Calculations on the etch step (*Si)SiH2Cl + HF(g) + H2O(g) → *SiH + H2O(g) + SiH2ClF(g) (HF breaking the last Si-Si back bond, with H2O as the proton's relay) on Si(111) surface with each topmost Si atom bonded to one H atom (A_cell = 1.15 nm²) with rev-vdW-DF2//r2SCAN+rVV10 (remark: not checked against measurements) yield an energy of co-adsorption of both molecules prior to reaction (exothermic negative) of -0.69 eV, a net energy change from isolated reactants to isolated products of -0.94 eV, a ΔE (separated reactants → adsorbed products) of -1.35 eV and a product desorption energy (total for both gas molecules) of 0.41 eV.
With PBE0-D4//rev-vdW-DF2, we obtain for the sublimation 1/3 Cu3(C5HF6N2)3(s) → CuC5F6HN2(g) (C5HF6N2 has SMILES FC(F)(F)c1cc(C(F)(F)F)[n-]n1) (crystalline molecular solid, P-1 symmetry, primitive-cell Z = 2) (remark: the same calculation in rev-vdW-DF2 missed its lab check on differences between like compounds) an energy of sublimation in the static-lattice approximation of 295.6 kJ mol⁻¹ and a sublimation enthalpy ΔH_sub at 298 K of 287.2 kJ mol⁻¹.